[LDA] trigonal BiNbC₂ (P3m1): DOS within ~0.2 eV of EF = 0.428 states/eV per atom